{"formula": "Cu4PbGeS4Se2", "sg": "Cm, monoclinic", "xc": "DFT (LDA)", "remark": "doubtful: it includes the strain energy of another functional's geometry", "mixing enthalpy with respect to Imm2 Cu2GeS2Se and Imm2 Cu2PbS2Se [meV atom⁻¹]": 13.07}